Simulation summary

r2SCAN+rVV10 predicts that the (11-20) face of lanthanum yttrium oxide La<sub>3</sub>YO<sub>6</sub> (P3m1, no. 156) (film 7.7 angstroms in thickness) (remark: doubtful: it includes the strain energy of another functional's geometry) has a surface energy σ of 1.33 J m-2.

DFT-PBE gives Ga<sub>4</sub>PAs<sub>2</sub>Sb (P-42m, no. 111) an elastic constant C<sub>44</sub> of 47.28 GPa, an isotropic Poisson ratio (VRH) of 0.233, a H<sub>V</sub> (empirical estimate) of 5.718 GPa, a v<sub>L</sub> (polycrystal) of 4.698 km s⁻¹, a polycrystalline transverse sound velocity of 2.772 km s⁻¹ and an elastic Debye temperature θ<sub>D</sub> of 314.9 K.

PET-OMat-S (machine-learned potential) predicts that the tantalum niobium nitride TaNbN<sub>2</sub> (Pmm2, no. 25) (remark: without LO-TO splitting) has an ω<sub>max</sub>(Γ) of 571 cm-1.

HSE03 predicts that a two-dimensional crystal of BiSb<sub>7</sub>Te<sub>12</sub> (R3m, no. 160) (1 monolayer) has a computed smallest direct gap of 1.080 eV.

rVV10 gives the (100) surface of InGa2As3 (I-4m2) (10.4 Å film) a surface energy σ of 0.68 J m-2.

AM05 predicts that a V<sub>Co</sub><sup>0</sup> center in Ti<sub>3</sub>Co<sub>3</sub>Ge<sub>2</sub>Si (P3, no. 143) (27-atom cell, chemical potentials of the pure elements) (remark: doubtful: it includes the strain energy of another functional's geometry) has a defect formation enthalpy ΔH<sub>f</sub> of 1.96 eV.

DFT-PBE gives niobium metal (Nb) a D(E) averaged from about 0.4 eV below to about 0.4 eV above E<sub>F</sub> of 1.405 states/eV per atom.

DFT-PBEsol predicts that a V<sub>N</sub><sup>0</sup> center (site 3 of 3) in tantalum niobium nitride TaNb<sub>7</sub>N<sub>8</sub> (Fmm2, no. 42) (32-atom cell, chemical potentials of the pure elements) has a defect formation enthalpy ΔH<sub>f</sub> of 4.86 eV.

DFT-PBEsol gives a V<sub>P</sub><sup>0</sup> center (site 4 of 6) in gallium aluminum phosphide Ga<sub>2</sub>AlP<sub>3</sub> (P3m1, no. 156) (36-atom cell, chemical potentials of the pure elements) a defect formation enthalpy ΔH<sub>f</sub> of 3.33 eV.

DFT-r2SCAN gives the (001) face of vanadium boride V<sub>2</sub>B<sub>3</sub> (Cmcm, no. 63) (film 7.5 angstroms in thickness) a work function φ of 4.73 eV.

DFT (LDA) gives the (110) surface of 3C-SiC (F-43m) (15.5 Å film, hydrogen-capped) (remark: doubtful: it includes the strain energy of another functional's geometry) an E<sub>surf</sub> with the bulk solid and H<sub>2</sub> molecules as reference states of -0.226 J m-2.

DFT-PBEsol gives the (100) face of yttrium chromite (YCrO<sub>3</sub>) (Pnma, no. 62) (film 5.5 angstroms in thickness) (remark: not the ground state) a largest on-site spin moment of 2.191 μB.

DFT-PBEsol gives the scandium gallium nitride Sc<sub>3</sub>Ga<sub>2</sub>N<sub>5</sub> (C2/m, no. 12) a hole conductivity effective mass (directional harmonic mean) of 0.446 m₀, a VRH shear modulus G of 131.1 GPa, a Hill-averaged Young's modulus of 325.9 GPa, an isotropic Poisson ratio (VRH) of 0.243 and a v<sub>L</sub> (polycrystal) of 8.440 km s⁻¹.

HSE06@PBE gives the (100) rutile germania surface (P4<sub>2</sub>/mnm, no. 136) (film 4.4 angstroms in thickness) a valence band maximum below the vacuum level of 9.98 eV.

DFT-PBEsol gives the hafnium titanium nitride HfTiN (Cmmm, no. 65) a D(E) averaged from about 0.2 eV below to about 0.2 eV above E<sub>F</sub> of 0.450 states/eV per atom.

DFT-PBEsol predicts that a Ga<sub>Al</sub> center (site 2 of 2) in In<sub>4</sub>Al<sub>2</sub>N<sub>5</sub>P (Cm, no. 8) (1 in every 4 substituted) has a substitutional energy of 1.37 eV.

PBE+D3(BJ) gives a two-dimensional crystal of magnesium indium selenide (MgIn<sub>2</sub>Se<sub>4</sub>) (R-3m, no. 166) (layer count 2) a cleaving energy of 0.30 J m-2.

optB88-vdW gives the (010) Ti<sub>2</sub>HfCN<sub>2</sub> surface (Imm2, no. 44) (film 8.7 angstroms in thickness) (remark: doubtful: it includes the strain energy of another functional's geometry) a surface energy σ of 1.72 J m-2.

DFT-PBE predicts that the (110) face of manganese nickel silicide MnNi<sub>2</sub>Si (Fm-3m, no. 225) (film 6.0 angstroms in thickness) has a net spin moment of 1.05 μB per atom.

PBE+D3 gives the (110) face of magnesium zinc oxide MgZnO<sub>2</sub> (P4/mmm, no. 123) (film 6.4 angstroms in thickness) an E<sub>vac</sub> − E<sub>CBM</sub> of 3.33 eV.

DFT (LDA) gives the (11-20) surface of InGaAlN3 (P3m1) (4.9 Å film) a computed smallest direct gap of 0.639 eV.

rev-vdW-DF2 predicts that a two-dimensional crystal of ZrSSe (P3m1, no. 156) (layer count 3) (remark: doubtful) has a valence band maximum below the vacuum level of 5.91 eV.

PBE+D3 gives a neutral Cu vacancy in Cu (Fm-3m) (27-atom cell) a D(E) averaged from about 0.4 eV below to about 0.4 eV above E<sub>F</sub> of 0.271 states/eV per atom.

PBE+D3(BJ) predicts that a two-dimensional crystal of niobium(V) oxide (Nb<sub>2</sub>O<sub>5</sub>) (P2<sub>1</sub>/m, no. 11) (1 monolayer) has a cleaving energy of 0.54 J m-2.